crystal, case, functional, remark, result
NHN adsorbed on the Mo/N-terminated (001) surface of β-Mo2N, -, r²SCAN+rVV10//rev-vdW-DF2, the same calculation in rev-vdW-DF2 missed its lab check, energy of formation from NH3(g) and H2(g) 0.21 eV
adsorbed COH on Rh(111) with preadsorbed O at 6.0 atoms/nm², 1.01 nm² cell, rev-vdW-DF2, this method missed its lab check on clean surfaces, "formation energy referenced to gas-phase CH4, H2O and H2 1.01 eV; E_ads − E_ads(clean surface), positive if weaker 0.17 eV"
CH3CNCH on Ir(111), -, rev-vdW-DF2, this method missed its lab check, "formation energy referenced to gas-phase CH4, NH3 and H2 3.08 eV"
WCl2 on W(110), -, RPBE//rev-vdW-DF2, the same calculation in rev-vdW-DF2 missed its lab check, "formation energy relative to W(s), HCl(g) and H2(g) -1.97 eV"